Simulation summary

compound & space group & theory & calculated band gap [eV] \\
\hline
thallium antimony sulfide (TlSbS$_2$) & P$\bar{1}$, no. 2 & hybrid DFT (HSE06) & 1.86 \\